DFT results

Within r2SCAN meta-GGA, the (102) surface of LaTiN2 (P4/nmm) is found to have a workfunction of 3.52 eV.
Within r2SCAN meta-GGA, ZnFe<sub>4</sub>TiSi<sub>2</sub> (113) (P4/mmm, tetragonal) is found to have an E<sub>surf</sub> of 2.11 J/m^2.
CrTh2N4 (I4/mmm) was studied in DFT (PBEsol), where its formation energy per atom equals -1.45 eV per atom.
Within HSE06 hybrid DFT, Mg2MnWN4 (Pmn21) is found to have a net magnetization of 0.00 μB/atom.
Within r2SCAN+U, Ti<sub>2</sub>MgO<sub>4</sub> (I4<sub>1</sub>/a, tetragonal) is found to have a net magnetization of 0.00 μB/atom.
Within r2SCAN+U, TaScFeO<sub>5</sub> (P4/nmm, tetragonal) is found to have a density of 4.70 g/cm3 and an energy above the convex hull of competing phases of 274 meV per atom.
SnZrMgO<sub>4</sub> (I4/mmm, tetragonal) was studied in r2SCAN+rVV10, where its net magnetization equals 0.00 μB/atom.
NbTi<sub>2</sub>Na<sub>2</sub>Te<sub>5</sub> (010) (Pmm2, orthorhombic) was studied in r2SCAN meta-GGA, where its E<sub>surf</sub> equals 0.51 J/m^2.
ordered NiHf<sub>0.5</sub>Zr<sub>0.5</sub>S<sub>3</sub> (I4<sub>1</sub>md, tetragonal) was studied in r2SCAN+rVV10, where its computed energy band gap equals 0.09 eV.
Within r2SCAN meta-GGA, the (001) surface of Y3FeNi (C2/m) is found to have a workfunction of 3.18 eV.
Within r2SCAN meta-GGA, the (001) surface of MnCu2 (Cmme) is found to have a workfunction of 4.34 eV.
HoB<sub>3</sub>O<sub>6</sub> (R-3, rhombohedral) was studied in r2SCAN+rVV10, where its shear modulus μ equals 12 GPa and its Young's modulus E equals 32 GPa.